First-principles data

Pb2HfNbO6 [Fm-3m, No. 225] was studied in HSE (remark: doubtful: it includes the strain energy of another functional's geometry), where its formation energy equals -2.21 eV atom⁻¹.